Simulation summary

monoclinic Co2Mg3Sc2 [C2/m], uniaxially strained by -2.4% along [001]
functional: vdW-DF
DOS within ~0.2 eV of EF: 0.683 states/eV per atom

MnGaGe [P4/nmm], no spin
functional: LAK
remark: doubtful: it includes the strain energy of another functional's geometry
energy relative to the FM-initialized state: 1063 meV per Mn atom

orthorhombic AuNi4 [Immm]
functional: r2SCAN
magnetization M: 0.57 μB per atom

orthorhombic AlAsInP [Pmm2]
functional: PBEsol
a-axis length: 4.068 Å
b: 4.094 Å
c-axis lattice parameter: 5.771 Å
ρ_calc: 4.280 g cm⁻³
mean distance to the closest neighbouring atom: 2.451 Å
smallest first-neighbour distance of indium: 2.544 Å

trigonal Al6AsN2P3 [P3m1]
functional: PBEsol
bulk modulus B: 99 GPa

rhombohedral NTi2Zn [R-3m]
functional: PBEsol
ΔHf: -1.15 eV atom⁻¹

wolfram (W)
functional: vdW-DF2
DOS within ~0.2 eV of EF: 0.494 states/eV per atom
average vF: 7.605 10⁵ m/s
ΔE relative to Pm-3n: -90.06 meV per atom

2H-tantalum disulphide
functional: HSE06+D3(BJ)
remark: doubtful: it includes the strain energy of another functional's geometry
ΔE relative to P-6m2: 5.33 meV per atom

monoclinic Al2InP2Sb [Cm]
functional: HSE06
remark: doubtful
hole conductivity effective mass (directional harmonic mean): 0.244 mₑ

Ta4HfW5 [P4/mmm]
functional: PBEsol
remark: without LO-TO splitting
highest-frequency Γ mode without LO–TO splitting: 192 cm-1

orthorhombic Ni3PtSi4 [Cmc21], shear strain of +2.25% between the [100] and [010] directions
functional: r2SCAN
mean distance to the closest neighbouring atom: 2.300 Å
smallest first-neighbour distance of platinum: 2.372 Å
distance from Pt to its farthest first-shell neighbor: 2.817 Å

monoclinic Au3Cu7 [C2/m], uniaxially strained by +2.4% along [100]
functional: MACE-MPA-0 (machine-learned potential)
atomic volume: 14.0 Å3/atom

Zn5Sc3 [Cmmm]
functional: r2SCAN
remark: without LO-TO splitting
highest-frequency Γ mode without LO–TO splitting: 256 cm-1

tetragonal FePd5Sb [P4/mmm]
functional: PBEsol
elastic stiffness coefficient c33: 227.1 GPa
elastic stiffness coefficient c44: 89.13 GPa
max. atomic spin moment ms: 3.422 μB
Voigt-Reuss-Hill Poisson ratio ν_VRH: 0.327
longitudinal acoustic velocity (polycrystalline average): 4.941 km s⁻¹
speed of sound (shear waves, polycrystal): 2.503 km s⁻¹

tetragonal MnPd8 [I4/mmm], spins antiparallel between neighbouring (110) planes
functional: r2SCAN
remark: doubtful: it includes the strain energy of another functional's geometry
energy relative to the FM-initialized state: 42.39 meV per Mn atom

PbPtO3 [Cmcm]
functional: LMBJ
remark: doubtful
electron band mass: 1.02 mₑ